Calculated properties

Q: What does r2SCAN+rVV10 give for B2H6 adsorbed on the α-quartz SiO2 (0001) surface (9.7 geminal silanols nm⁻²) (coverage 0.70 per nm², intact)?
A: The shortest nonbonded B···O distance between adsorbate B and surface O is 3.21 Å and the largest change in boron-hydrogen bond length on adsorption is 0.003 Å.